{"compound": "orthorhombic SnSc32Sr15O64", "space_group": "Fmm2", "method": "HSE06", "theoretical energy gap including spin-orbit interaction [eV]": 3.06}
{"compound": "monoclinic NbZr3C4", "space_group": "C2/m", "method": "r²SCAN", "volume per atom [Å3/atom]": 12.6}
{"compound": "Al4GeO8", "space_group": "C2/m", "system": "interstitial P", "method": "r2SCAN, against HSE06's band edges", "depth of the donor charge transition level from the CBM [eV]": 1.60, "EA − EV [eV]": 4.35, "distance of the deepest charge transition level from the closer band edge [eV]": 2.80}
{"compound": "tetragonal hafnium orthosilicate", "space_group": "I41/amd", "system": "(100) surface", "method": "r²SCAN", "adsorption energy E_ads of H2O on a surface metal or metalloid cation [eV]": -1.11, "adsorption energy E_ads of NH3 on a surface metal or metalloid cation [eV]": -1.28, "cation-site adsorption energy of H2O relative to that of NH3 [eV]": 0.17}